formula & space group & system & method & remark & result & measured \\
\hline
Mg6Sn5Bi & Immm & - & hybrid DFT (HSE06) & doubtful: it includes the strain energy of another functional's geometry & formation energy -0.10 eV/atom & - \\
AgCuHgSiS4 & I-4 & - & DFT-PBEsol & without LO-TO splitting & highest zone-center phonon 490 cm-1 & - \\
NiAu & - & (001) thin film, about 14 Å thick, with silver in place of the outermost gold & optB86b-vdW & - & density of states within about 0.2 eV of the Fermi level 1.007 states/eV per atom; spin polarisation near the Fermi level -54.53 %; largest spin moment on one atom 0.434 μB & - \\
L12 CrPt3 & Pm-3m & (311) surface, 4.7 Å film & vdW-DF-cx & doubtful: it includes the strain energy of another functional's geometry & surface energy 2.65 J/m2 & - \\
Co3GaAl2 & P4/mmm & (110)-oriented surface, 4.0-Å-thick slab & DFT-PBEsol & - & work function 4.76 eV & - \\
CaInN & P4/nmm & (100)-oriented surface, 10.9-Å-thick slab & hybrid DFT (HSE06) & doubtful & work function 3.02 eV & - \\
Ti6V2CN3 & Cm & - & DFT (r2SCAN) & - & formation energy -1.14 eV/atom & - \\
Ti & R-3m & (11-20) surface, 5.8 Å film & HSE12s & doubtful: it includes the strain energy of another functional's geometry & surface energy 2.07 J/m2 & Ti (phase not stated): mean surface energy = 1.7 J/m² (high temperature, printed temperature unit doubtful) \\
NaB6C & Amm2 & - & DFT-PBEsol & - & hole mass (harmonic mean over directions) 0.545 m_e; shear modulus (Hill average) 176.6 GPa; Young's modulus (Hill average) 404.9 GPa; highest zone-centre vibration of the computed cell 1458 cm⁻¹; Poisson's ratio (Hill average) 0.146; longitudinal speed of sound in a polycrystal 12.81 km/s & - \\
delafossite PdCoO2 & R-3m & Co_Pd× center, cell size N_atoms = 28 & HLE17 & - & density of states within about 0.4 eV of the Fermi level 0.456 states/eV per atom; spin polarisation near the Fermi level 38.47 %; net spin moment of the cell 14.47 μB; largest spin moment on one atom 2.375 μB & - \\
Fe3Pt2Pd & - & (101) thin film, t_film ≈ 10 Å, surface ∥ parent {301}_tet & DFT-PBEsol & - & work function 4.66 eV & - \\
Na2Li2PbSb2 & - & (10-11) thin film, around 8 Å in thickness, indices relative to the ordered structure's axes, outermost Li exchanged for Cu & hybrid DFT (HSE06) & - & ionization potential 4.07 eV & - \\